DFT results

SnZn2Se4 (I-4) was studied in HSE06, where its calculated widest gap near the Fermi level equals 1.758 eV and its calculated gap between filled and empty levels equals 1.758 eV.
Within PBEsol, substitutional Sb on the Zn site (12-fold site) in Zn3Zr3N (Fd-3m) (on 1 of 12 sublattice sites) is found to have a substitution energy of -0.05 eV.
Within PBEsol, Mn2LaSiN(100) (Cmcm) (5.7 Å thick layer) (remark: not the ground state) is found to have a density of states within about 0.2 eV of the Fermi level of 0.843 states/eV per atom, a spin polarisation near the Fermi level of -3.48 % and a largest spin moment on one atom of 2.091 μB.
A (100)-oriented slab of AlZnZr2 (approximately 11 Å in thickness, {110}-oriented with respect to the parent tetragonal axes) was studied in AM05, where its density of states within about 0.2 eV of the Fermi level equals 0.967 states/eV per atom.
Within PBEsol, a neutral vacancy on the Ba sublattice in BaO6Br2 (C2/c) (36-atom supercell, referenced to the pure elements) is found to have a defect formation energy of 11.57 eV.
Within HSE06, substitutional Hf on the Sc site (site 1 of 2) in AlSc4YN6 (C2/m) (on 1 of 16 sublattice sites) is found to have a calculated widest gap near the Fermi level of 1.131 eV and a calculated gap between filled and empty levels of 0.000 eV.
Within HSE06+BSE, Al2Ge2O7 (C2/c) is found to have a refractive index at 589 nm with excitons of 1.783.
Within PBEsol, Tl2LaRbBr6 (R3) is found to have a bulk modulus of 13 GPa.
AlGaIr2Ca2(001) (C2/c) (8.3 Å thick layer) was studied in SG4, where its density of states within about 0.2 eV of the Fermi level equals 0.553 states/eV per atom.
Within HISS+SOC, Ni2Ta9S6 (P-62m) is found to have a density of states within about 0.4 eV of the Fermi level of 0.281 states/eV per atom.
Within r²SCAN+D3(BJ), a 2D slab of SbTeBr (P3m1) (3-layer slab) (remark: doubtful) is found to have a work function of 6.45 eV.
CuAu8(001) (I4/mmm) (7.9 Å thick layer) was studied in BEEF-vdW, where its density of states within about 0.2 eV of the Fermi level equals 0.316 states/eV per atom.
Within BLYP, Sc3TiIr4 (P4/mmm) (remark: doubtful: it includes the strain energy of another functional's geometry) is found to have an energy of formation of -1.10 eV per atom.
Substitutional W on the Ti site (12-fold site) in MnTi6P2 (P31m) (on 1 of 18 sublattice sites) was studied in r²SCAN, where its density of states within about 0.4 eV of the Fermi level equals 0.903 states/eV per atom.
Within PET-OMAD-S (machine-learned potential), PtIrSi (F-43m) is found to have an energy of formation of -0.70 eV per atom.
Within PBEsol+SOC, the (100) surface of Cr2B (I4/mcm) (5.1 Å film) (remark: doubtful) is found to have a largest orbital moment on one atom, in size of 0.019 μB.